First-principles data

## rhombohedral yttrium oxide bromide [R3̄m], on the lattice of YOCl
DFT (LDA) results
calculated lowest direct band-gap energy E_dir: 4.299 eV